DFT results

| compound | theory | result |
|---|---|---|
| I4/m Nb5Te4(110) on P4mm BaTiO3(210) | r²SCAN+rVV10 | shortest nearest-neighbour distance across the interface 1.85 Å; interface dipole 0.834 eV |
| orthorhombic Nb2C(100)/orthorhombic K2PtS2(011) | r²SCAN+rVV10 | shortest nearest-neighbour distance across the interface 2.53 Å; interface dipole 1.77 eV |
| hexagonal Sc2O2S(0001)/cubic Si(111) | r²SCAN+rVV10 | shortest nearest-neighbour distance across the interface 1.79 Å |
| tetragonal MgH2(110)/cubic Si(100) | r²SCAN+rVV10 | shortest nearest-neighbour distance across the interface 1.57 Å; interface dipole -1.14 eV |
| TaN(10-11) [P-6m2]/rhombohedral NaTmS2(10-14) | r²SCAN+rVV10 | shortest nearest-neighbour distance across the interface 2.47 Å; interface dipole 1.26 eV |
| trigonal PtSe2(0001)/orthorhombic Ag2O3(010) | r²SCAN+rVV10 | shortest nearest-neighbour distance across the interface 1.65 Å; interface dipole -1.35 eV |
| I4/mmm MoSi2(001) on P63mc GaN(10-10) | r²SCAN+rVV10 | shortest nearest-neighbour distance across the interface 1.80 Å; interface dipole 0.417 eV |
| Fm-3m Au(100) on Cmce Ba5Sb4(100) | r²SCAN+rVV10 | shortest nearest-neighbour distance across the interface 2.80 Å; interface dipole 1.17 eV |
| hexagonal Hf(10-10)/monoclinic Y2GeO5(20-1) | r²SCAN+rVV10 | shortest nearest-neighbour distance across the interface 2.06 Å; interface dipole 0.994 eV |
| Fm-3m ScS(100) on Cmcm InVO4(001) | r²SCAN+rVV10 | shortest nearest-neighbour distance across the interface 1.94 Å; interface dipole -1.46 eV |
| Imm2 Cu2SnTe3(101) on Pnma Ca3SiO(110) | r²SCAN+rVV10 | shortest nearest-neighbour distance across the interface 2.28 Å; interface dipole 1.78 eV |
| hexagonal Mg(0001)/trigonal Si3N4(10-10) | r²SCAN+rVV10 | shortest nearest-neighbour distance across the interface 2.03 Å; interface dipole -2.21 eV |
| hexagonal Cd(0001)/cubic Y2O3(110) | r²SCAN+rVV10 | shortest nearest-neighbour distance across the interface 2.30 Å; interface dipole 1.62 eV |
| Fm-3m Ag(100) on Ia-3 Gd2O3(110) | r²SCAN+rVV10 | shortest nearest-neighbour distance across the interface 2.38 Å; interface dipole 1.60 eV |
| tetragonal CdSiAs2(110)/cubic Si(111) | r²SCAN+rVV10 | shortest nearest-neighbour distance across the interface 2.34 Å |
| orthorhombic SrZrO3(010)/orthorhombic Sr2In2O5(100) | r²SCAN+rVV10 | shortest nearest-neighbour distance across the interface 2.04 Å |